Simulation summary

Formula & Symmetry & Case & Theory & Remark & Result \\
\hline
ordered Sn$_{0.1}$Ge$_{0.8}$Si$_{0.1}$ & R3m & In incorporated on the Ge sublattice (InGe) (site 4 of 8), 1 in 24 & HSE06 hybrid DFT & - & density of states within about 0.4 eV of the Fermi level 0.108 states/eV per atom \\
ordered InCl$_{0.6}$I$_{0.4}$ (100) & C2/m & 12.7 Å film & HSE06 hybrid DFT & - & electron affinity 2.98 eV \\
CoFCl & P2$_1$/m & - & r2SCAN+rVV10 & - & volume 17.0 Å³ per atom \\
LiAl$_3$In$_2$S$_4$Se$_4$ & P-4 & - & GGA-PBEsol & - & energy of mixing from LiIn5S4Se4 and LiAl5S4Se4 in the P-42m structure 4.045 meV/atom \\
Sn4Ge4SSe7 & Pm & neutral Sn vacancy (site 3 of 3), 32-atom cell, from the pure elements & PET-MAD-S 1.6 (machine-learned potential) & doubtful: it includes the strain energy of another functional's geometry & formation energy 1.49 eV \\
Ta$_2$Co$_3$Cu$_3$ & Cm & - & EAM (force field) & - & lowest optical phonon at the zone centre (negative if imaginary) 84.09 cm⁻¹ \\
ordered Cd$_{1.5}$Hg$_{0.5}$GeTe$_4$ & C2 & - & AM05 & - & electron effective mass 0.13 electron masses \\
Cu$_6$NbO$_8$ & Fm-3m & neutral Cu vacancy (VCu), 30-atom cell, from the pure elements & MACE-MPA-0 (machine-learned potential) & - & formation energy 0.31 eV \\
Pd$_{20}$Ag$_3$Au & I4/mmm & - & PET-OMat-S (machine-learned potential) & - & formation energy -0.02 eV per atom \\
Li2TlAsI6 & R-3 & - & PET-MAD-S 1.6 (machine-learned potential) & - & bulk modulus 13 GPa \\
SnGe$_{13}$ & Imm2 & - & SCAN & - & density of states within about 0.4 eV of the Fermi level 0.035 states/eV per atom \\
LaPt2Ge & Pnma & - & GGA-PBEsol & - & bulk modulus 133 GPa \\
LaCO & C2/m & - & GGA-PBEsol & - & volume 16.8 Å³ per atom \\
Ti$_2$CrCN$_2$ (001) & Immm & 13.3 Å film & r2SCAN+rVV10 & - & density of states within about 0.2 eV of the Fermi level 0.297 states/eV per atom; spin polarisation near the Fermi level 0.17 %; largest spin moment on one atom 2.318 μB \\
InGa$_4$Al & C2/m & - & GGA-PBEsol & - & volume 19.4 Å³ per atom \\
Sn2PtS6 & R-3 & sheet, 2 layers & HSE06+D3 & - & calculated band gap 2.84 eV \\
MgIrCoAl & F-43m & - & GGA-PBEsol & - & bulk modulus 174 GPa \\
Pb2SnSTe2 & P3m1 & - & GGA-PBEsol & - & shear modulus (Hill average) 27.97 GPa; Young's modulus (Hill average) 70.54 GPa; elastic constant C11 83.84 GPa; elastic constant C12 26.96 GPa; elastic constant C13 37.91 GPa \\
CoAuSn4 & P4/mmm & (101) surface, 14.8 Å film & BEEF-vdW & - & density of states within about 0.2 eV of the Fermi level 0.547 states/eV per atom \\
Hf$_3$Co$_4$Si$_4$ & Immm & neutral Co vacancy (VCo), 33-atom cell & r2SCAN meta-GGA & - & density of states within about 0.4 eV of the Fermi level 0.578 states/eV per atom \\
Mg$_5$ZnGa$_6$ (001) & Immm & 19.0 Å film & r2SCAN meta-GGA & - & density of states within about 0.2 eV of the Fermi level 0.357 states/eV per atom \\
LaNi$_2$SnP (100) & P4/nmm & 6.4 Å film & HSEsol & - & work function 3.52 eV \\
CaVGe$_3$ (10-10) & P6$_3$/mmc & 10.6 Å film & DFT-LDA & - & density of states within about 0.2 eV of the Fermi level 0.370 states/eV per atom \\
NaI$_3$O$_8$ & P-4 & P incorporated on the O sublattice (PO) (site 4 of 4), 6.25% P & DFT-LDA & - & net spin moment of the cell 1 μB; largest spin moment on one atom 0.320 μB \\